DFT results

transition-state theory on r2SCAN+rVV10 (no better than guessing on published processes) run on bare Ru(0001) surface versus a methylated amorphous SiO₂ surface used to model SiOCH, with 2.8 Si-CH₃ and 1.4 OH per nm², initial uptake of bis(2,4-dimethylpentadienyl)ruthenium after the inhibitor (dimethylamino)trimethylsilane (100 Pa; a layer with a one-molecule gap in each cell wherever it stays, which leaves SiOCH with none), precursor at 10 Pa (remark: this method missed its lab check on sticking probabilities; first steps on ideal surfaces, not a film's selectivity; one patch of a glass that a learned potential made; the slab may have a lower form; this approach missed its lab check on selectivity; uptake on Ru(0001) may be too high; uptake on SiOCH may be too low) finished: log10 of the ratio of the uptake rate on Ru(0001) to that on SiOCH at 150 °C = 10.8, log10 of the ratio of the uptake rate on Ru(0001) to that on SiOCH at 250 °C = 9.5, log10 of the ratio of the uptake rate on Ru(0001) to that on SiOCH at 350 °C = 8.7